DFT results

formula, space group, case, method, remark, result
EtCOOH adsorbed on bare monoclinic HfO2(-111), -, "molecular adsorption, coverage 0.76 nm⁻²", RPBE-D3//r2SCAN+rVV10, "at best metastable, as a reacted form is lower in r2SCAN+rVV10; a bond of the surface opens", adsorption energy (negative if bound) -1.27 eV
C, Fd-3m, "vacancy of C next to interstitial H, net spin 0 μB at charge +1 and 1 μB at charge 0", HSE06 + one-dimensional multiphonon theory, "may be a broken-symmetry spin state; other routes probably dominate; such values missed their lab check badly, and real capture can be far faster", direct multiphonon capture cross-section at 300 K (hole capture at charge 0) 1.4e-16 cm²; direct multiphonon capture cross-section at 150 K (hole capture at charge 0) 1.8e-16 cm²; direct multiphonon capture cross-section at 450 K (hole capture at charge 0) 1.4e-16 cm²; direct multiphonon capture coefficient at 300 K (hole capture at charge 0) 2e-09 cm³/s; activation energy of the capture cross-section near 300 K (hole capture at charge 0) 0.00 eV
O vacancy near an interface of the Al-doped HfO2/SiO2 bilayer on Si(001), -, "0.2 Å into the amorphous HfO2 from interface 3, the second interface of SiO2 with HfO2, total charge 0, reaction: the O vacancy + H2 → 2 H on its cations", HSE06 + transition-state theory with a kT/h prefactor, one path at one site in one model; not checked against measurements, log10 of the zero-point-corrected forward rate per second (at 125 °C) 8.9; log10 of the zero-point-corrected forward rate per second (at 400 °C) 10.8; log10 of the zero-point-corrected reverse rate per second (at 125 °C) 9.5; log10 of the zero-point-corrected reverse rate per second (at 400 °C) 11.1
amorphous In2O3 network, -, "reaction In-O + NH3 → In-NH2 + H-O of one molecule with one In-O bond, at one representative 2.16 Å In–O bond, attacked In coordinated by 6 O, leaving O by 4 In at 100°, 110° and 127° to that bond", rev-vdW-DF2 on r2SCAN+rVV10 geometries, the same calculation in r2SCAN+rVV10 missed its lab check on reaction energies; a learned potential made the glass; other bonds change too; the search is unsure in glasses with a metal, "reaction energy (from the free gas and the empty glass, negative if favourable) 2.34 eV"
a bilayer of GaSe-type Ga2SeTe (Te-Ga-Ga-Se from the bottom) on GaSe-type Ga2SeTe (Se-Ga-Ga-Te from the bottom) in AbbA AccA stacking, -, "sites lettered from the bottom, anions in capitals", HSE06-D3(BJ) on r2SCAN+rVV10 geometries, "not checked against measurements; sensitive to the layer spacing, which this method didn't relax", energy relative to AbbA BaaB stacking 138.13 meV per unit cell
MgO(100)-supported Zn_3 cluster (bare support), -, "lowest-energy isomer identified, without surface reaction", PBEsol, the same calculation in r2SCAN+rVV10 missed its lab check, binding energy per atom against isolated adatoms (positive if bound) 0.22 eV; energy to detach one atom as an isolated adatom 0.51 eV; energy per atom relative to the bulk metal 1.17 eV; binding energy per atom against free atoms (positive if bound) 0.41 eV
single Cr atom on suspended single-layer 1T-ZrS2 with one V_S in the top face, -, transition state for permeation through the layer, r2SCAN+rVV10, the spin state depends on the k-mesh, Hirshfeld moment of Cr 3.64 μB; net spin moment 2 μB
Ga-Zn-O in the amorphous phase (Ga:Zn at. ratio 2:1), -, "O atom (bonded to 3 Ga at 1.86 to 1.90 Å), pristine structure from quench run 8", r2SCAN with semicore states, such values missed their lab check; a learned potential made the glass, quadrupole coupling C_Q of ¹⁷O 5.37 MHz
Mg_Ir at the Σ3 (111)[1-10] STGB in CsCl-type IrAl, -, "substitutional at the most compressed Ir site, one solute per 0.62 nm²", r2SCAN, not checked against measurements, segregation energy from a substitutional site in bulk IrAl (negative if bound) -0.54 eV
gas-phase dissociative ionization e⁻ + Al(OH)(Me-amd)2 → Al(OH)(Me-amd)⁺ + Me-amd + 2 e⁻, -, "Me-amd: N,N'-dimethylacetamidinato", r2SCAN-D4//ωB97X-D3(BJ), not checked against measurements, thermochemical threshold energy at 0 K 9.76 eV
In-Zn-O in the amorphous phase (In:Zn at. ratio 1:2), -, "O atom (bonded to 2 In and 2 Zn; 3.56 Å from the defect) at an O vacancy (charge 0; the missing O was bonded to 1 In and 3 Zn; nearest metals Zn at 1.5 Å, Zn at 1.7 Å, Zn at 1.8 Å, In at 2.8 Å and In at 2.9 Å)", HSE06 on r2SCAN geometries, such values missed their lab check; a learned potential made the glass, quadrupole coupling C_Q of ¹⁷O 3.25 MHz
amorphous In-Zn oxide (In:Zn = 1:5), -, "O atom (bonded to 1 In and 3 Zn; 3.07 Å from the defect) at an O vacancy (charge +2; the missing O was bonded to 1 In and 2 Zn; nearest metals In at 2.1 Å, Zn at 2.3 Å, Zn at 2.4 Å, Zn at 3.1 Å and Zn at 3.1 Å)", HSE06 on r2SCAN geometries, such values missed their lab check; a learned potential made the glass, quadrupole coupling C_Q of ¹⁷O 4.32 MHz